Compound & Case & Method & Remark & Decadic logarithm of the rate coefficient in s⁻¹ for reaction out of the adsorbed state at 250 °C \\
\hline
clean TiN(100) surface & reaction [C6H6N]* + Ru(cymene)(chd) → [C6H6N]Ru(cymene)* + chd (Ru(cymene)(chd) = (1,3-cyclohexadiene)(p-cymene)ruthenium) at a full inhibitor layer of aniline (bound by aniline → C6H6N* + ½ H2; 4.5 per nm²), 1.78 nm² surface unit cell, gas-phase pressure of 10 Pa & transition-state theory on rev-vdW-DF2//r²SCAN+rVV10 & not checked against measurements; from a constrained structure, not a true saddle; with estimated vibrations & -50.4 \\